Calculated properties

A pair made of interstitial hydrogen and hafnium-site yttrium in ferroelectric orthorhombic HfO2 (charge -2, C1 symmetry, local vibrational mode: the highest of 3) was studied in DFT-r2SCAN, where its H→D isotope shift of the defect's harmonic vibrational frequency equals -427.2 1/cm and its harmonic isotopic frequency ratio ω_H/ωD (D substituted for the H atom of the defect) equals 1.398. Within RPBE ΔSCF on r²SCAN+rVV10 geometries, a C atom (bonded to 3 H and N; one of 4 alike) of intact adsorbed Hf(NEtMe)4 on clean Mo(110) (coverage 0.65 per nm²) (remark: its lab check passed, but had no case like this) is found to have a binding energy of the C 1s photoemission line (zero at the Fermi level, calibrated using one measured line) of 285.53 eV. an adsorbed Ni monomer on ML 1T-PtS2 was studied in rev-vdW-DF2 (remark: the same calculation in r2SCAN+rVV10 missed its lab check on barriers), where its lowest hopping diffusion barrier equals 0.296 eV. F diffusion toward the bulk at the Si-terminated IrSi(011) surface (axes b < a < c, the most weakly bound atom of an adsorbed layer of 5.1 F atoms/nm² (4 per cell), with the others left on the surface, from its most stable site on the surface to that up to 2.15 Å deep) was studied in RPBE on rescaled rev-vdW-DF2 geometries (remark: not checked against measurements; a lower route may have been missed), where its Ea (overall, without ZPE) equals 5.56 eV. Within DFT-r2SCAN, an O atom (bonded to 3 Ga; 2.64 Å from the defect) at an O vacancy holding one H (charge +1; as H on metal; the missing O was bonded to 1 In and 2 Ga; nearest metals Ga at 1.6 Å, In at 2.1 Å, Ga at 2.1 Å, In at 3.5 Å and Ga at 3.7 Å) in a-InGaO (In:Ga = 1:1) (remark: not checked against measurements; a learned potential made the glass; without the cell's charged background, about 0.2 eV higher per unit of positive charge; with the core hole its sign may differ) is found to have an O 1s BE shift (initial state only) vs. mean O BE of the defect-free film of 0.41 eV and an O 1s binding energy shift without final-state effects, relative to the same atom in the absence of the defect of 0.46 eV. Within optB86b-vdW on r²SCAN geometries, platinum diffusion via vacancies in MoP in P-6m2 (on P's site, paired with a vacancy of P) (remark: not checked against measurements; activation energies built on it missed their lab check) is found to have a migration barrier within the (001) plane of 1.71 eV, an upper limit on the migration energy for diffusion in all three dimensions of 3.70 eV and an E_saddle,max (solute hops) − E_min (solute–vacancy pair) of 1.43 eV. B on Mg's site next to a vacancy of Mg in MgO in Fm-3m (charge 0, spin 1/2, about Cs symmetry, nucleus: O with 6 Mg at 2.08 to 2.14 Å, 2.93 Å from the atom with the most spin, mean of 2 alike) was studied in PBEsol on HSE06 geometries (remark: HSE06, which gave the structure, may spread the hole too far), where its Fermi contact hyperfine coupling a_iso of ¹⁷O equals -0.97 MHz, its ¹⁷O dipolar hyperfine coupling T (A∥ = a_iso + 2T) equals -5.32 MHz, its oxygen-17 quadrupole coupling constant (QCC) equals -0.58 MHz and its spin density integrated over the atom's Voronoi cell equals 0.033 electrons. bcc-W(001)/O/bcc-W(001) with an interfacial O areal density of 3.3 nm⁻² (listed from the bottom up, close-packed rows parallel) was studied in DFT-r2SCAN (remark: an idealized interface), where its net areal charge of the O from Bader (QTAIM) partitioning equals -4.1 e/nm². The reaction N-H* + N-Ti(NMe2)3* → (N)2Ti(NMe2)2* + HNMe2 (later ligand exchange; following N-H* + Ti(NMe2)4 → N-Ti(NMe2)3* + HNMe2; the grafted Ti is bonded to one NH of the surface) on β-Si3N4(0001) with 6.0 NH2 and 6.0 NH per nm² (1.50 nm² cell) was studied in r²SCAN+rVV10 (remark: not checked against measurements), where its reaction energy to the separated products, at the best site found equals 0.55 eV. An In atom (bonded to 5 O; to 6 O without the defect; 3.93 Å from the defect) at an O vacancy holding two H (charge +2; as one H on metal and a hydroxyl; the missing O was bonded to 1 In and 2 Zn; nearest metals Zn at 1.9 Å, Zn at 2.0 Å, In at 2.1 Å, In at 3.3 Å and Ga at 3.4 Å) in amorphous In-Ga-Zn-O (In:Ga:Zn = 3:1:2) was studied in DFT-r2SCAN (remark: such values missed their lab check, which had only other elements; a learned potential made the glass), where its ¹¹⁵In quadrupolar coupling constant C_Q equals 269 MHz and its quadrupolar asymmetry parameter ηQ equals 0.29. Within DFT-r2SCAN, a Ga atom (with a share of the trapped electrons; neighbours O at 1.86, 1.94 and 2.00 Å; nearest metal Zn at 2.47 Å; 1.85 Å from the defect) at an O vacancy (charge 0; the missing O was bonded to 2 Ga and 1 Zn; nearest metals Zn at 1.5 Å, Ga at 1.8 Å, Ga at 2.1 Å, Zn at 3.1 Å and Zn at 3.3 Å) in amorphous In-Ga-Zn-O (In:Ga:Zn = 1:1:2) (remark: a learned potential made the glass; includes a lasting rearrangement of the glass) is found to have an increase in s-electron count within the atomic sphere relative to the same atom without the defect of 0.15. an orthorhombic (Pca2_1) HfO2(001) ferroelectric capacitor with Mo(110) electrodes at zero bias (8 cation planes thick, bcc Mo strained to fit the film, abrupt single-domain model, polarization counted from cubic fluorite, with 1/2 O removed for each outermost cation at its top interface, polarized away from the top interface) was studied in r²SCAN+rVV10 (remark: not checked against measurements; includes any change in the interface's reconstruction), where its O extraction energy from the stoichiometric interface (μO from O2 at 0 K, no correction applied) equals 4.55 eV per O removed. Within r²SCAN+rVV10, a 3-atom Pd cluster on monolayer MoSe2 (lowest heaped or upright form) is found to have a min. d(Pd–Pd), intracluster of 2.54 Å, a minimum distance to surface Se atoms of 2.35 Å, a Σq_Bader over the cluster atoms of -0.02 e, a Hirshfeld-partitioned net spin moment on the supported cluster of 1.9 Bohr magnetons and an energy to detach the cluster from the support with its shape held frozen (positive if bound) of 2.38 eV. An H atom (neighbours In at 1.85 Å (which has 5 O), In at 1.95 Å (5 O); nearest O at 2.49 and 2.63 Å; H at 2.08 Å) at an O vacancy holding two H (charge 0; as two H on metals; the missing O was bonded to 3 In and 1 Ga; nearest metals Ga at 2.1 Å, In at 2.2 Å, In at 2.2 Å, In at 2.3 Å and In at 3.6 Å) in a-InGaO (In:Ga = 3:1) was studied in LAK on r²SCAN geometries (remark: such values missed their lab check, which had only other elements; a learned potential made the glass), where its C_Q(²H) equals 0.073 MHz and its quadrupolar asymmetry parameter ηQ equals 0.04. An O atom (bonded to 3 Ga at 1.84 to 1.95 Å) (the higher in coupling of 2 such) in a-GaZnO (Ga:Zn = 2:1) (defect-free, quenched sample 4) was studied in DFT-r2SCAN (remark: such values missed their lab check; a learned potential made the glass), where its ¹⁷O quadrupolar coupling constant C_Q equals 6.18 MHz and its quadrupolar asymmetry parameter ηQ equals 0.28. Within harmonic transition-state theory on optB88-vdW//rev-vdW-DF2, Si2H6* → 2 SiH3* on Si-terminated tetragonal WSi2(112) with 8.0 Cl/nm² preadsorbed (1.24 nm² cell) (remark: the same calculation in rev-vdW-DF2 missed its lab check on clean surfaces' barriers; the layer has a lower arrangement that the search missed; the surface itself rearranges; may include a further rebuilding of the surface; no saddle, and the path may rise further) is found to have a log10 of the reactive sticking probability at 300 °C, assuming no blocking by the layer of -22.6. a shorted metal-ferroelectric-metal structure of Pca2_1 Hf0.5Zr0.5O2(001) with O-terminated RuO2(100) as top and bottom electrodes (8 cation planes thick, ordered alloy, rutile RuO2 strained to fit the film, abrupt single-domain model, polarization counted from cubic fluorite, with 1/2 H added for each outermost cation at its top interface, polarized away from the top interface) was studied in LDA on r²SCAN+rVV10 geometries (remark: not checked against measurements; an energy is sensitive to spin; the reference film became distorted at an interface; includes any change in the interface's reconstruction), where its ΔE relative to the stoichiometric interface, H2 reference at 0 K, uncorrected equals -1.51 eV per H added. Within RPBE//rev-vdW-DF2, CH3CH2CH2CH adsorbed on Al/Cu-terminated η2-CuAl(001) (axes b < c < a) (remark: the same calculation in rev-vdW-DF2 missed its lab check) is found to have a formation energy referenced to gas-phase CH4 and H2 of 3.55 eV. An O atom (bonded to 1 Al at 1.73 Å, 1 Zn at 1.94 Å and 1 In at 2.06 Å; 2.8 Å from the defect's centre; 0.2 Å into the amorphous In3GaZn2O8 from the interface) at an O vacancy with added H (charge +1; 0.8 Å into the amorphous In3GaZn2O8 from the interface) in a stack of amorphous Al2O3 on an amorphous In3GaZn2O8 substrate was studied in r²SCAN ΔSCF on HSE06 geometries (remark: atoms' shifts narrowly missed their lab check; one small model of the interface), where its O 1s core-level shift relative to the same atom in the defect-free structure equals 0.13 eV. gaseous FeCl(CO) (name: carbonylchloroiron) was studied in binary-encounter-Bethe (BEB) theory on G0W0 levels//ωB97X-D3(BJ) (remark: not checked against measurements), where its peak total electron-impact ionisation cross-section equals 10.2 Å² and its electron ionization (EI) cross-section peak energy equals 89 eV. Within DFT-PBEsol, Au self-diffusion along the Σ5 (001) twist grain boundary in fcc Au (remark: the same calculation in r2SCAN missed its lab check) is found to have an Au vacancy formation energy of 0.51 eV. the gas-phase reaction WO2(CH3O)Cl + CH3OH → WO2(CH3O)2 + HCl was studied in ωB97X-D3(BJ), where its entropy of reaction at 298 K and 1 bar equals -20.2 J/(mol K) and its ΔZPE_rxn equals -10.6 kJ/mol. Within TASK on r²SCAN geometries, cubic BN (F-43m) with Ge on 1.56% of the B sites (1.3×10²¹ cm⁻³) (periodic array of neutral dopants, at the undoped r2SCAN lattice, no spin-orbit coupling) (remark: not checked against measurements) is found to have an electron Fermi energy (EF − Ec) with the donors replaced by host atoms and their electrons compensated by jellium of 0.510 eV. Aluminum-site mercury in alpha-Al2O3 in R-3c (charge 0, spin 1/2, about C1 symmetry, nucleus: O with 3 Al at 1.82 to 1.94 Å and 1 Hg at 2.08 Å, 3.0 Å from the atom with the most spin) was studied in DD-PBE0 on HSE06 geometries (remark: the sign means little, as η is near 1), where its oxygen-17 quadrupole coupling constant (QCC) equals -2.92 MHz. Within RPBE//r²SCAN+rVV10, the ligand transfer F* + SiCl(CH3)3 → Cl* + SiF(CH3)3, which hands Cl to a top Al atom (originally bonded to 4 F and 2 O) on a-AlOF (1.39 nm² cell) (remark: r2SCAN+rVV10 missed its lab check on barriers; a more strongly bound state lies off this path; one site of one small amorphous model; the starting site has a lower form) is found to have an overall barrier including desorption (largest rise from any state to a later one) of 1.70 eV. Ti migration by the vacancy mechanism in ZrSi2 in Cmcm (on Zr's site, paired with a vacancy of Zr, axes c < a < b, rich limits set by the pure elements or spontaneous vacancies, ignoring other compounds) was studied in PBEsol on r²SCAN geometries (remark: the same calculation in r2SCAN missed its lab check; diffusion in real samples may be far faster), where its Q with thermal equilibrium vacancies (Zr-rich limit) equals 8.78 eV and its Q with thermal equilibrium vacancies (Si-rich limit) equals 6.50 eV. Within harmonic transition-state theory on rev-vdW-DF2, the reaction Rh(hfac)(CO)2* + O* → Rh(CO)2* + CF3C(O)2CHC(CF3)O* on Rh(111) precovered with 7.6 O per nm² (1.57 nm² cell, hfac: hexafluoroacetylacetonate) (remark: this method missed its lab check on clean surfaces' barriers; the layer rearranges into a higher form than its reference, and a lower one may exist; the layer has a lower arrangement that the search missed; the search may have missed a lower arrangement of the layer; the barrier may be too low, as DFT didn't follow the whole path; DFT didn't follow the whole path; may be too fast, as any rise to the separated fragments isn't counted) is found to have a log10 of the forward rate constant in s⁻¹ at 200 °C, per site at unit coverages of -7.3, a log10 of the forward rate constant in s⁻¹ at 300 °C, per site at unit coverages of -4.0 and a log10 of the forward rate constant in s⁻¹ at 400 °C, per site at unit coverages of -1.6. Within LC-ωPBE-D3(BJ)/SMD//B3LYP-D4 with no outer waters, the aqueous conversion of [TiCl3(OH)(H2O)2]⁻ (octahedral, doublet) to [TiCl3(OH)(H2O)]⁻ (trigonal bipyramidal, doublet) (balanced by liquid water) (remark: not checked against measurements) is found to have a standard Gibbs free energy change at 25 °C of 9.7 kJ/mol. A C atom (in C2H5; bonded to 3 H and C, and to Zr of the surface) of the adsorbed product of the step ZnEt* → Zn* + Et* (earlier: ZnEt2 dissociates at its bond to Et) on clean (-111)-oriented monoclinic ZrO2 surface (coverage 0.75 per nm²) was studied in r²SCAN on r²SCAN+rVV10 geometries (remark: the product may have lower forms), where its Bader atomic charge q(C) in the electronic ground state equals -0.09 e, its Bader charge on C in the core-hole state, including the charge of the hole equals -1.16 e and its core-hole-induced increase in the adsorbate's Bader electron count (overestimates CT) equals 0.21. Within r²SCAN ΔSCF on r²SCAN+rVV10 geometries, a Cl atom (bonded to In; accepting 2 H bonds from O) of intact adsorbed InMe2Cl on (101) face of alpha-cristobalite SiO2 carrying 4.9 hydroxyls per square nanometre as single silanols (coverage 0.61 per nm²) (remark: not checked against measurements) is found to have a core-level Cl 2p3/2 binding-energy shift (relative to Cl bonded to In in gaseous InMe2Cl) of -0.18 eV, an initial-state part of the Cl 2p3/2 shift (relative to Cl bonded to In in gaseous InMe2Cl) of 0.50 eV and a final-state (screening) part of the Cl 2p3/2 shift (relative to Cl bonded to In in gaseous InMe2Cl) of -0.68 eV. Within ωB97M-V//r²SCAN+rVV10, the reaction Ga* + F* + C2H6(g) → Ga(C2H5)* + HF(g) at a top Ga atom (originally bonded to 5 F) on a-GaF3 (1.39 nm² cell) (remark: not checked against measurements; one site of one small amorphous model) is found to have a reaction energy for uptake of the ligand of 0.28 eV. a 4-atom Bi cluster on the bare, p(2×2)-reconstructed Ge(100) surface with buckled dimers (lowest form found, unreacted with the surface) was studied in r²SCAN+rVV10 (remark: this method missed its lab check), where its Eb/n relative to isolated gas-phase atoms (positive = bound) equals 2.93 eV and its splitting energy into 2-atom + 2-atom adsorbed clusters equals -0.25 eV.